DFT results

Compound  Space group  System  Theory  Computed band gap [eV]  experiment
Cu2MoO5  C2/m, no. 12  -  HSE06 hybrid DFT  3.1  -
Nb3Se8V  R3m, no. 160  -  r²SCAN+rVV10  0.0  -
FeMnPt2  P4/mmm, no. 123  -  r2SCAN meta-GGA  0.0  -
BiO6RhRu  P21/c, no. 14  -  r²SCAN+rVV10  0.0  -
GePbS8Sn6  Cm, no. 8  -  HSE06 hybrid DFT  1.1  -
ramsdellite titania  Pnma, no. 62  -  r2SCAN meta-GGA  3.0  TiO2 (phase not stated): band gap 2.9 eV
ScBe2CN  P3m1  -  HSE06 hybrid DFT  1.4  -
AgNbO3 (silver niobium oxide)  C2/m, no. 12  -  r2SCAN meta-GGA  2.1  AgNbO3 (perovskite): band gap 2.8 eV
Ca2In2N4Sr  P21/m, no. 11  -  HSE06 hybrid DFT  0.0  -
Cu2NiO3  P-1, no. 2  -  r²SCAN+U  0.3  -
IrSbTe4  P21/m, no. 11  -  r²SCAN+rVV10  0.0  -
NiFe2O4 (NFO)  I212121, no. 24  -  HSE06 hybrid DFT  3.0  -
GeSc2Y  P4/mmm, no. 123  -  r2SCAN meta-GGA  0.0  -
FeIn2Si  P21/m, no. 11  non-spin-polarized  r2SCAN meta-GGA  0.0  -
CrWN2  P-3m1  -  r2SCAN meta-GGA  0.0  -
NiO2Sc  R-3m, no. 166  -  r²SCAN+U  1.9  -